Calculated properties

Ca3Cu7Zn2 intermetallic in C2/m, neutral Vac_Cu center (6-fold site), 36-atom simulation cell, with respect to the elemental phases by DFT-HSE06 (remark: doubtful: it includes the strain energy of another functional's geometry) -> E_form 1.00 eV
Sn2Ge3 (tin germanide) in I41 by vdW-DF3-opt1 -> density of states within about 0.4 eV of the Fermi energy 0.067 states/eV per atom
As2La2O2RuZr in P-4m2 by PBEsol+DMFT -> largest long-lived d-shell local moment in the paramagnetic state 0.205 μB, maximum equal-time d-shell moment 1.538 μB, ratio of the quasiparticle effective mass to the band mass 1.179
ScAu2Si (scandium gold silicide) in Cmcm, (001) facet, 10.4 Å thin film by DFT-HSE06 -> calculated energy gap 0.00 eV
BaTiPt in P4/nmm, (101) surface, 11.6 Å film by DFT-PBEsol -> vacuum work function 3.27 eV
KTlTe5 (potassium thallium telluride) in Cm, neutral Te_i center, calculated in a cell of 28 atoms by TM (remark: doubtful) -> density of states within about 0.4 eV of the Fermi energy 0.242 states/eV per atom
C8Si5Ti3 in R3m, Ge_C center (site 5 of 8), 3.12% Ge-doped by DFT-HSE06 -> calculated largest gap near E_F 0.435 eV, calculated HOMO-LUMO energy gap ΔE_HL 0.435 eV
Ti3Ta3C4Si2 in P-3m1, neutral Si vacancy, 48-atom cell, from the pure elements by r2SCAN+SOC (remark: doubtful: it includes the strain energy of another functional's geometry) -> E_form 1.75 eV
VNbO4 (vanadium niobium oxide) in I-4m2, S_O center (next to 1 Nb and 2 V), 1 of 20 replaced by DFT-r2SCAN -> spin polarization near the Fermi level 86.81 %, net spin magnetization integrated over the cell 9.783 μB, largest atomic spin magnetic moment 1.577 μB
CaHgO2 (calcium mercury oxide) in R-3m by DFT-r2SCAN -> V/N 17.2 Å3/atom
NiSi in Pmmn, (100) surface, 8.8 Å film by DFT-r2SCAN -> surface energy 1.63 J m⁻²
Rb6K6Pd6SiC11 in P31m by DFT-HSE06 -> calculated largest gap near E_F 1.799 eV, calculated HOMO-LUMO energy gap ΔE_HL 1.799 eV
CsCuF3 (cesium copper fluoride) in I4/mcm by HSE03 -> C44 19.24 GPa, polycrystalline Poisson's ratio ν (Hill average) 0.254, polycrystalline longitudinal elastic wave velocity v_l 3.242 km s⁻¹, aggregate shear-wave velocity V_S 1.862 km s⁻¹, Debye temperature Θ_D from the average sound velocity 237.5 K
GeSi in Amm2, neutral Ge_i center, 32-atom supercell at +1.5% equibiaxial strain parallel to (10-10), Ge-rich growth conditions by DFT-PBEsol (remark: doubtful) -> E_form 2.61 eV
InGaTe3 (indium gallium telluride) in P1, neutral Vac_Te center (next to 2 Ga and 1 In), 30-atom simulation cell, with respect to the elemental phases by DFT (LDA) (remark: doubtful: it includes the strain energy of another functional's geometry) -> E_form 2.25 eV
Sc2Sb2SeS5 in Pm by BEEF-vdW -> formation enthalpy -1.11 eV per atom
CdCu2S4Si in Pmn21, Sb_Cd center, 1 of 4 replaced by DFT-r2SCAN -> lattice parameter a 7.776 Å, lattice parameter b 6.372 Å, c-axis length 6.272 Å, average distance from the dopant site to its 4 nearest neighbors 2.709 Å, change in average atomic volume 1.626 %
MgVGe (magnesium vanadium germanide) in P4/nmm, (100) facet, 5.7 Å thin film by AM05 -> density of states within about 0.2 eV of the Fermi energy 0.843 states/eV per atom, spin polarization near the Fermi level 11.93 %, largest atomic spin magnetic moment 0.899 μB
Mg3RhPd2Ga3 intermetallic in P-62m by DFT-r2SCAN -> lattice parameter a 7.300 Å, c-axis length 3.124 Å
V3Mo2Pd intermetallic in P4/mmm by PET-OMat-S (machine-learned potential) -> V/N 14.6 Å3/atom
CeClTe, (001)-cut slab, around 8 Å in thickness by DFT-PBEsol -> net magnetization 0.33 μB/atom
FeSi-type RuSi in P213, Cu substituting for Si, 1 in 16 by vdW-DF2 -> calculated HOMO-LUMO energy gap ΔE_HL 0.000 eV
MgTeMoO6 in P21212, sheet, 1 layer by DFT-r2SCAN -> E_vac − E_CBM 4.74 eV
Pd2Al intermetallic in I4/mmm, (001) facet, 14.8 Å thin film by DFT-PBEsol -> vacuum work function 4.88 eV
MgTi4Rh5 intermetallic in P4/mmm, (110) facet, 4.4 Å thin film by optB88-vdW -> vacuum work function 4.03 eV
MgBe2Se3 in Cc by DFT (LDA) (remark: doubtful: it includes the strain energy of another functional's geometry) -> formation enthalpy -0.91 eV per atom
rock-salt NbC in Fm-3m by DFT-PBEsol -> density of states within about 0.4 eV of the Fermi energy 0.361 states/eV per atom
Zr2TiVS8 (zirconium titanium vanadium sulfide) in P-3m1 by PBEsol+SOC -> largest atomic spin magnetic moment 1.115 μB, maximum on-site orbital magnetic moment (absolute value) 0.010 μB
BaMnP2Se8 in P-3, (11-20) surface, 9.1 Å film by HSE12s (remark: doubtful) -> ionization energy 5.82 eV
PSe3Sn4 in I4/mmm, (100) facet, 5.8 Å thin film by DFT-r2SCAN -> surface energy 0.17 J m⁻²
HoNi2Ge2 (holmium nickel germanide) in I4/mmm by HSEsol (remark: not the ground state) -> density of states within about 0.2 eV of the Fermi energy 0.966 states/eV per atom, spin polarization near the Fermi level -74.30 %, largest atomic spin magnetic moment 3.578 μB
CaPt3B (calcium platinum boride) in P-6m2, neutral Pt_B center, calculated in a cell of 30 atoms by DFT-PBEsol -> density of states within about 0.4 eV of the Fermi energy 0.318 states/eV per atom